Computed values

Q: What does r2SCAN meta-GGA give for La2RuCu3 intermetallic (Cm)?
A: The electrons per atom (filled shells, Cu 3d) is 9.7 and the band centre from the Fermi level (filled shells, Cu 3d) is -3.02 eV.

Q: What does r²SCAN+rVV10 give for K3Al2As3 (P21/m)?
A: The mean electron effective mass is 0.38 m_e.

Q: What does r2SCAN meta-GGA give for TlCuHfSeS2 (Cmcm)?
A: The field gradient Vzz (Tl) is -7.88 ×10²¹ V/m², the field gradient's asymmetry (Tl) is 0.55, the field gradient Vzz (Cu) is 1.16 ×10²¹ V/m², the field gradient's asymmetry (Cu) is 0.10, the quadrupole coupling size (Cu) is 6.15 MHz and the highest NQR line (Cu) is 3.08 MHz.

Task: estimate the r2SCAN meta-GGA result for K2AgInF6 (R-3).
Answer: energy above hull 14 meV/atom, cohesive energy 3.83 eV/atom and density 4.14 g/cm³